Q: What does PBEsol give for tetragonal Mg<sub>2</sub>PbSb<sub>4</sub>Si (I-4) (-0.8% biaxial strain in the (001) plane) (remark: doubtful: the gap is so narrow that the bands may be crossed or inverted)?
A: The calculated band-gap energy is 0.12 eV.